First-principles data

hcp-Ru symmetric tilt GB, GB plane (22-49), tilt axis [1-100] was studied in RPBE (remark: the same calculation in r2SCAN missed its lab check), where its grain-boundary energy, γGB equals 2.018 J/m².
Within r2SCAN meta-GGA, the Σ21 (4-21)[11-2] symmetric tilt grain boundary in bcc W (remark: this method missed its lab check) is found to have a grain-boundary energy γGB of 2.845 J/m² and a ΔV/A of 0.33 Å.
Within DFT (PBEsol), the (213)-twinned interface between two C11b WSi2 crystals (remark: not checked against measurements) is found to have a grain-boundary energy, γGB of 1.009 J/m².
the asymmetric 35.4° grain boundary (1 -4 1)/(-11 -4 5) (Σ27) in fcc Rh was studied in RPBE (remark: not checked against measurements), where its grain-boundary energy γGB equals 1.48 J/m².
the Σ = 19 (116)[1-10] symmetrical tilt boundary in CsCl-type IrAl was studied in RPBE (remark: not checked against measurements), where its grain-boundary energy, γGB equals 1.089 J/m².
the asymmetric 43.2° grain boundary (5 -8 4)/(-10 -2 1) (Σ35) in fluorite AuAl2 was studied in RPBE (remark: not checked against measurements), where its grain-boundary energy γGB equals 0.82 J/m².
Within r2SCAN meta-GGA, the Σ9 (221)[1-10] symmetric tilt grain boundary in bcc Mo (remark: this method missed its lab check) is found to have a grain-boundary energy γGB of 2.258 J/m² and a ΔV/A of 0.25 Å.
the Σ7 (21-30)[0001] symmetric tilt grain boundary in hcp Zr was studied in DFT (PBEsol) (remark: the same calculation in r2SCAN missed its lab check; a lower structure may exist; may depend on the cell's size), where its grain-boundary energy, γGB equals 0.462 J/m².